rock-salt TiN (Fm-3m) was studied in isotropic Eliashberg theory in r²SCAN, where its r2SCAN superconducting transition temperature from isotropic Eliashberg theory including any spin-orbit correction equals 11.6 K.